crystal & system & theory & result \\
\hline
Gd-doped polar orthorhombic HfO2 (Pca2₁) with Gd on 6.25% of cation sites and charge-compensating vacancies on 1.56% of O sites & (111) thin film under +1% biaxial strain, one quasirandom Hf30Gd2O63 supercell & r2SCAN+rVV10 & effective coordination number of gadolinium 6.4; d_mean(Gd), bond length 2.300 Å; effective coordination number of hafnium 6.6; d_mean(Hf), bond length 2.135 Å; effective coordination number of oxygen 3.4; d_mean(O), bond length 2.140 Å \\
P21/c-phase Hf0.5Zr0.5O2 with 3.12% of the cation sites taken by Gd and 1.56% of the anion sites taken by F & stress-free, Zr16Hf15GdO63F SQS supercell, one configuration & r2SCAN+rVV10 & effective coordination number of gadolinium 6.9; d_mean(Gd), bond length 2.269 Å; effective coordination number of hafnium 6.7; d_mean(Hf), bond length 2.129 Å; effective coordination number of zirconium 6.7; d_mean(Zr), bond length 2.142 Å \\
antipolar orthorhombic (Pbca) HfO2 with Gd on 3.12% of the cation sites and Ta on 3.12% of the cation sites & stress-free, one quasi-random Hf30GdTaO64 cell & r2SCAN+rVV10 & effective coordination number of gadolinium 6.9; d_mean(Gd), bond length 2.287 Å; effective coordination number of hafnium 6.8; d_mean(Hf), bond length 2.134 Å; effective coordination number of tantalum 6.7; d_mean(Ta), bond length 2.050 Å \\
tetragonal (P42/nmc) Hf0.5Zr0.5O2 with Gd on 3.12% of the cation sites, Ga on 3.12% of the cation sites and compensating vacancies on 1.56% of the O sites & stress-free, one quasi-random Hf15Zr15GdGaO63 cell & r2SCAN+rVV10 & effective coordination number of gadolinium 7.8; d_mean(Gd), bond length 2.348 Å; effective coordination number of hafnium 6.5; d_mean(Hf), bond length 2.132 Å; effective coordination number of zirconium 6.5; d_mean(Zr), bond length 2.142 Å \\